First-principles data

PBEsol+D3 run on ordered InP0.75As0.25 in Cm, +1.5% (001) biaxial strain, out-of-plane dimension fixed (remark: doubtful: the gap is so narrow that the bands may be crossed or inverted) finished: computed smallest direct gap = 0.106 eV